DFT results

According to GGA-PBEsol, CNZr4 in I41md has a bulk modulus B0 of 176 GPa.

According to GGA-PBEsol, Al4IrRh2 in Cmmm has a bulk modulus B0 of 182 GPa.

According to r²SCAN, dihafnium nitride in P-3m1 has a bulk modulus B0 of 190 GPa.

At the PET-OMat-S (machine-learned potential) level, CoNi2RhRu in Cm shows a bulk modulus B0 of 198 GPa.

According to PET-OMAD-S (machine-learned potential), Rh12Sb3V in Im-3m has a bulk modulus B0 of 221 GPa.

At the GGA-PBEsol level, ordered Cd0.875Hg0.125Se0.875Te0.125 in P3m1 shows a bulk modulus B0 of 50 GPa.

According to GGA-PBEsol, AgCu3Ge4P4S4 in R3m has a bulk modulus B0 of 83 GPa.

According to PET-OMAD-S (machine-learned potential), C3GaNb4 in P63/mmc has a bulk modulus B0 of 201 GPa.

According to PET-OMat-S (machine-learned potential), Al2Pd2Zn3 in C2/m has a bulk modulus B0 of 116 GPa.

According to GGA-PBEsol, BRh3Sn in P4/mbm has a bulk modulus B0 of 225 GPa.

At the GGA-PBEsol level, TiTaMo2 in P4mm shows a bulk modulus B0 of 206 GPa.

According to PET-OMat-S (machine-learned potential), Fe13Sn3 in Pm-3m has a bulk modulus B0 of 110 GPa.

According to r²SCAN, Ga2Rh3S2 in R-3m has a bulk modulus B0 of 124 GPa.

At the r²SCAN level, NiRu2Sc3 in P4/mmm shows a bulk modulus B0 of 138 GPa.

At the GGA-PBEsol level, ordered Mg0.4Zn0.6S0.6Te0.4 in R3m shows a bulk modulus B0 of 56 GPa.

At the GGA-PBEsol level, ordered Hf0.5Ti0.5Ag in P4mm shows a bulk modulus B0 of 132 GPa.

According to MACE-MPA-0 (machine-learned potential), InO6V3 in R3 has a bulk modulus B0 of 186 GPa.

At the EAM (force field) level, Mo2TaTi2 in R-3m shows a bulk modulus B0 of 165 GPa.

According to GGA-PBEsol, ZrPtSi in P63mc has a bulk modulus B0 of 174 GPa.

At the GGA-PBEsol level, LaMg2Pt in Cmcm shows a bulk modulus B0 of 66 GPa.

According to r²SCAN, RuPdSb in F-43m has a bulk modulus B0 of 160 GPa.

At the PET-OMAD-S (machine-learned potential) level, ordered Ta0.25Nb1.75N3 in Pm shows a bulk modulus B0 of 311 GPa.

According to GGA-PBEsol, Ti4NiAg in P4/mmm has a bulk modulus B0 of 139 GPa.

According to SevenNet-l3i5 (machine-learned potential), ordered Ta1.5Nb2.5Si3 in Amm2 has a bulk modulus B0 of 180 GPa.

At the GGA-PBEsol level, MgPb3S2Se2 in R-3m shows a bulk modulus B0 of 60 GPa.

At the PET-MAD-S 1.6 (machine-learned potential) level, ordered Ta0.875Nb0.125 in I4/mmm shows a bulk modulus B0 of 131 GPa.

At the GGA-PBEsol level, GaGeN2Ti4 in P-6m2 shows a bulk modulus B0 of 178 GPa.

At the PET-OMat-S (machine-learned potential) level, CaNi3Sb2 in C2/m shows a bulk modulus B0 of 74 GPa.

At the SevenNet-l3i5 (machine-learned potential) level, SnTe8Ti4 in F-43m shows a bulk modulus B0 of 23 GPa.

At the PET-OMat-S (machine-learned potential) level, AsMn7P3 in P-6m2 shows a bulk modulus B0 of 140 GPa.

At the HSE12 level, CSc3Si in Pm-3m shows a bulk modulus B0 of 119 GPa.

At the SevenNet-0 (machine-learned potential) level, ordered Zr0.25Ti0.75AuIn2 in I4/mmm shows a bulk modulus B0 of 89 GPa.